Computed values

compound & space group & functional & result \\
\hline
tetragonal holmium monoselenide & I4/mmm & PBEsol+SOC & D(E) averaged from about 0.4 eV below to about 0.4 eV above E$_{F}$ 2.386 states/eV per atom; maximum atom-resolved spin moment 3.264 Bohr magnetons; highest atom-resolved orbital moment m$_{L}$ in absolute value 3.928 Bohr magnetons \\
Ga2NSb & P3m1 & DFT (PBEsol) & volume 18.0 Å^3/atom \\